An O atom (of a hydroxyl; neighbours In at 2.13 Å (which has 5 O), In at 2.16 Å (6 O); H at 0.982 Å; 0.98 Å from the defect) at interstitial H (charge -1; as a hydroxyl; nearest metals Zn at 2.3 Å, In at 2.5 Å, In at 2.6 Å, In at 3.0 Å and Ga at 3.5 Å) in low-density a-InGaZnO4 model with ρ = 5.53 g·cm⁻³ was studied in r2SCAN ΔSCF (remark: a learned potential made the glass; metals trap two of the electrons, and in HSE06 such forms are almost never as stable as charge +1; includes a lasting rearrangement of the glass; without the cell's charged background, about 0.2 eV higher per unit of positive charge), where its O 1s binding energy relative to the average for oxygen in the defect-free film equals 0.48 eV.